Computed values

Task: estimate the r2SCAN on HSE06 geometries result for interstitial platinum in hexagonal gallium(III) nitride (charge +1, spin 1/2, about C1 symmetry, nucleus: Ga with 4 N at 1.92 to 1.98 Å and 1 Pt at 2.65 Å, 2.65 Å from the atom with the most spin) (remark: the isotropic part lacks core polarization; in a test radical the isotropic part was over 25% off the all-electron value).
Answer: isotropic hf interaction constant a of ⁶⁹Ga -23.1 MHz and Ga-69 dipolar hyperfine constant A_dip (A∥ = A_iso + 2A_dip) 0.63 MHz